Computed values

ScAl3Te6 in R3 was studied in HSE (remark: doubtful: it includes the strain energy of another functional's geometry), where its E<sub>mix</sub> (ref. Sc<sub>2</sub>Te<sub>3</sub> and Al<sub>2</sub>Te<sub>3</sub>, both R-3) equals 30.60 meV per atom. Within HSE, AlScTe<sub>3</sub> in R-3, no. 148 (remark: doubtful: it includes the strain energy of another functional's geometry) is found to have an E<sub>mix</sub> (ref. Sc<sub>2</sub>Te<sub>3</sub> and Al<sub>2</sub>Te<sub>3</sub>, both R-3) of 39.64 meV per atom.